## reaction Ru(PhEt)(chd)* → Ru(cyclo[CH2CHCHCHCHCH])(PhEt)* + H* on Ru(0001) precovered with 7.5 CO per nm², 1.59 nm² cell, PhEt: ethylbenzene, chd: 1,3-cyclohexadiene
RPBE//rev-vdW-DF2 results
remark: the reactant is unbound in this method, so this means little; the top lies below the separated reactants or products
activation barrier from the adsorbed reactant: -0.68 eV

## splitting of adsorbed IrCl into iridium and chlorine adatoms on the (111) face of iridium already covered with 3.9 nitrogen atoms per square nanometer, surface cell area 1.03 nm²
optB88-vdW//rev-vdW-DF2 results
remark: the same calculation in rev-vdW-DF2 missed its lab check on clean surfaces' barriers
activation barrier from the adsorbed reactant: 1.36 eV
reverse activation barrier from the separately adsorbed products: 0.36 eV
energy of the transition state less that on the clean surface, both relative to the gas: 0.80 eV

## the reaction Ni(PF3)4* → Ni(PF3)3* + PF3* on Al/Ni-terminated NiAl(110) precovered with 11.0 H per nm², 1.64 nm² cell
rev-vdW-DF2 results
remark: this method missed its lab check on clean surfaces' barriers
activation barrier from the adsorbed reactant: 1.30 eV
energy of the transition state relative to the gas-phase reactant: 0.78 eV
energy of the transition state less that on the clean surface, both relative to the gas: -0.07 eV

## elementary step MoO₂I₂* → MoO₂I* + I* on H-covered Mo(110) with 10.7 preadsorbed H atoms per nm², surface cell area 1.12 nm²
rev-vdW-DF2 results
remark: this method missed its lab check on clean surfaces' barriers; it may split as it lands
activation barrier from the adsorbed reactant: 0.10 eV

## the reaction SiHCl3* → SiCl3* + H* on Ru/Si-terminated CsCl-type RuSi(110) precovered with 14.4 Si per nm², 0.97 nm² cell
rev-vdW-DF2 results
remark: this method missed its lab check on clean surfaces' barriers
activation barrier from the adsorbed reactant: 0.77 eV
energy of the transition state relative to the gas-phase reactant: 0.36 eV

## adsorbed N₂O → adsorbed NO + adsorbed N on Rh(111) bearing 2.5 Me-amd ligands per nm², 1.57 nm² cell, Me-amd: N,N'-dimethylacetamidinate
rev-vdW-DF2 results
remark: this method missed its lab check on clean surfaces' barriers
activation barrier from the adsorbed reactant: 0.22 eV
reverse activation barrier from the separately adsorbed products: 2.09 eV
energy of the transition state relative to the gas-phase reactant: -0.67 eV

## reaction AlH(hfac)* → AlH* + hfac* on Al/Cu-terminated θ-CuAl2(101), hfac: hexafluoroacetylacetonate
RPBE//rev-vdW-DF2 results
remark: the saddle has no imaginary mode on a rigid slab
activation barrier from the adsorbed reactant: 1.34 eV

## adsorbed HF splitting into F* and H* on the Al/Ir-terminated IrAl (110) facet precovered with 11.7 F per nm², surface cell area 1.02 nm²
optB88-vdW//rev-vdW-DF2 results
remark: the same calculation in rev-vdW-DF2 missed its lab check on clean surfaces' barriers; the surface itself rearranges; the layer rearranges into a lower form than its reference; the layer has a lower arrangement that the search missed; counts from the reactant's rearranged layer; the top may be too high, as its layer is in a higher form than the reactant's; may include a further rebuilding of the surface
activation barrier from the adsorbed reactant: 0.75 eV

## reaction Sc(Me-amd)Cp2* → Sc(CH3NC(CH3)NCH2)Cp2* + H* on Al/Sc-terminated Al3Sc(111) precovered with 15.3 Al per nm², 2.03 nm² cell, Me-amd: N,N'-dimethylacetamidinate
RPBE//rev-vdW-DF2 results
remark: the surface itself rearranges; the layer rearranges into a higher form than its reference, and a lower one may exist; only an estimate, as no saddle converged; the reactant is unbound in this method, so this means little
activation barrier from the adsorbed reactant: 1.48 eV

## reaction Si₂H₆* → 2 SiH₃* on Si-terminated tetragonal MoSi₂(112) precovered with 19.4 Mo per nm², surface cell area 1.24 nm²
optB88-vdW//rev-vdW-DF2 results
remark: the same calculation in rev-vdW-DF2 missed its lab check on clean surfaces' barriers; the surface itself rearranges; the layer rearranges into a lower form than its reference; an adsorbed state may be short-lived; it may split as it lands; the path may rise further; only an estimate, as no saddle converged; further bonds break past the saddle
activation barrier from the adsorbed reactant: 0.28 eV

## elementary step SiClI₃* → SiClI₂* + I* at the Co/Si-terminated (110) surface of CoSi₂
RPBE//rev-vdW-DF2 results
remark: the reactant is unbound in this method, so this means little
activation barrier from the adsorbed reactant: 0.15 eV

## CHNCH(a) → CHNC(a) + H(a) on the Pt(111) facet
optB88-vdW//rev-vdW-DF2 results
remark: the same calculation in rev-vdW-DF2 missed its lab check
activation barrier from the adsorbed reactant: 1.00 eV

## Si₃H₈* → SiH₃SiHSiH₃* + H* on Ni/Si-terminated NiSi(111) with 1.9 Cp/nm² preadsorbed, surface cell area 1.54 nm²
rev-vdW-DF2 results
remark: this method missed its lab check on clean surfaces' barriers; the saddle has no imaginary mode on a rigid slab; getting through the layer probably has a higher barrier
activation barrier from the adsorbed reactant: 0.06 eV
reverse activation barrier from the separately adsorbed products: 1.45 eV
energy of the transition state relative to the gas-phase reactant: -0.54 eV

## elementary step CH₃CH* → CH₂CH* + H* at the Al/Ru-terminated (110) surface of RuAl
optB88-vdW//rev-vdW-DF2 results
remark: the same calculation in rev-vdW-DF2 missed its lab check
activation barrier from the adsorbed reactant: 0.16 eV

## the reaction Al(CH3CH(CH2)CH3)F* → Al(CH3CH(CH2)CH3)* + F* on Al-terminated D023-ZrAl3(110)
optB88-vdW//rev-vdW-DF2 results
remark: the same calculation in rev-vdW-DF2 missed its lab check
activation barrier from the adsorbed reactant: 0.42 eV

## reaction Al(Cp)* → Al* + (Cp)* on Al-terminated Ni2Al3(10-11)
rev-vdW-DF2 results
remark: this method missed its lab check
activation barrier from the adsorbed reactant: 0.24 eV
energy of the transition state relative to the gas-phase reactant: -1.45 eV